{"compound": "Pb2TiSnO6", "space_group": "Amm2", "method": "PBE", "formation energy [eV/atom]": -1.82}
{"compound": "HfSnS2Se2", "system": "two-dimensional structure, +1.6% biaxial strain in its plane", "method": "PBEsol", "work function [eV]": 6.22}
{"compound": "TaNbRu2", "space_group": "P4/mmm", "system": "+1.6% biaxial strain in the (001) plane", "method": "optB88-vdW", "density of states within about 0.2 eV of the Fermi level [states/eV per atom]": 0.974, "mean Fermi velocity [10⁵ m/s]": 3.412, "mean in-plane stress, positive in tension [GPa]": 5.117}
{"compound": "Ga2AsSb", "space_group": "Pmn21", "method": "PET-OMat-S (machine-learned potential)", "elastic Debye temperature [K]": 277.5}